Calculated properties

Within MACE-MPA-0+D3(BJ) (machine-learned potential), Hf₂Sn₃S₁₀ (hafnium tin sulfide) (space group P3̄m1, trigonal) (sheared by +3.6% between the [112̄0] and [0001] axes) (remark: without LO-TO splitting) is found to have a highest zone-center phonon of 351 cm⁻¹. Within DFT (PBEsol), Al3B4N7 (space group R3m) (at 5 GPa) (remark: without LO-TO splitting) is found to have a highest zone-center phonon of 1240 cm⁻¹. Within DFT (PBEsol), intermetallic Sr₂RuGa (space group R3m, rhombohedral) (under 1.5 GPa pressure) (remark: without LO-TO splitting) is found to have a highest zone-center phonon of 259 cm⁻¹. Within HSE06 hybrid DFT, intermetallic ZrRhNiZn (space group F4̄3m, cubic) (remark: without LO-TO splitting) is found to have a highest zone-center phonon of 209 cm⁻¹. LaWO4 (space group Cmmm) was studied in MACE-MPA-0 (machine-learned potential) (remark: without LO-TO splitting), where its highest zone-center phonon equals 781 cm⁻¹. Within PET-OMat-S (machine-learned potential), BeMg₃S₂Te₂ (space group R3m, rhombohedral) (remark: without LO-TO splitting) is found to have a highest zone-center phonon of 560 cm⁻¹. B3AlP3As (space group Amm2) was studied in r2SCAN meta-GGA (remark: without LO-TO splitting), where its highest zone-center phonon equals 711 cm⁻¹. CdHgS₂ (cadmium mercury sulfide) (space group P4̄m2, tetragonal) was studied in CHGNet 0.3.0 (machine-learned potential) (remark: without LO-TO splitting), where its highest zone-center phonon equals 269 cm⁻¹. Within HSE06+D3(BJ), PN₂F₅ (space group P1, triclinic) (under 3 GPa pressure) (remark: without LO-TO splitting) is found to have a highest zone-center phonon of 2482 cm⁻¹. LiZnSb (space group F-43m) was studied in DFT (PBEsol) (remark: without LO-TO splitting), where its highest zone-center phonon equals 291 cm⁻¹. Bi₂Sb₂S₃Te₃ (space group R3̄m, rhombohedral) (sheared by +6.75% between the [11̄00] and [0001] axes) was studied in rVV10 (remark: without LO-TO splitting), where its highest zone-center phonon equals 235 cm⁻¹. Within r2SCAN meta-GGA, LiK2BiBr6 (space group R3) (remark: without LO-TO splitting) is found to have a highest zone-center phonon of 189 cm⁻¹. BePbGe2P4 (space group I-4) (on the lattice of BeCdGe2P4) was studied in DFT (PBEsol) (remark: without LO-TO splitting), where its highest zone-center phonon equals 567 cm⁻¹. Within r2SCAN meta-GGA, RaMgSbH (space group P3m1, trigonal) (remark: without LO-TO splitting) is found to have a highest zone-center phonon of 1057 cm⁻¹. Tl3TeBr (space group C2/m) (+1.5% biaxial strain in the (100) plane) was studied in HSE06 hybrid DFT (remark: without LO-TO splitting), where its highest zone-center phonon equals 98 cm⁻¹. Within r2SCAN meta-GGA, CaSeO₄ (space group Pmn2₁, orthorhombic) (remark: without LO-TO splitting) is found to have a highest zone-center phonon of 911 cm⁻¹. ZnIn₂Se₄ (zinc indium selenide) (space group R3m, rhombohedral) was studied in SevenNet-l3i5+D3(BJ) (machine-learned potential) (remark: without LO-TO splitting), where its highest zone-center phonon equals 231 cm⁻¹. Within DFT (PBEsol), Co2PtNiAlSi (space group I212121) (-1.5% biaxial strain in the (100) plane) (remark: without LO-TO splitting) is found to have a highest zone-center phonon of 447 cm⁻¹. La2NiCu (space group Amm2) was studied in r2SCAN meta-GGA (remark: without LO-TO splitting), where its highest zone-center phonon equals 141 cm⁻¹. Within DFT (PBEsol), fluorite-type BaBr₂ (remark: without LO-TO splitting) is found to have a highest zone-center phonon of 105 cm⁻¹. intermetallic Nb₁₁Ni (space group Immm, orthorhombic) was studied in DFT (PBEsol) (remark: without LO-TO splitting), where its highest zone-center phonon equals 240 cm⁻¹. Pt6SnSb (space group Fm-3m) was studied in DFT (PBEsol) (remark: without LO-TO splitting), where its highest zone-center phonon equals 175 cm⁻¹. Within GAM, intermetallic BaCuSn₂ (space group R3̄m, rhombohedral) (remark: without LO-TO splitting) is found to have a highest zone-center phonon of 149 cm⁻¹. IBr₃ (space group P1̄, triclinic) was studied in DFT-LDA (remark: without LO-TO splitting), where its highest zone-center phonon equals 217 cm⁻¹.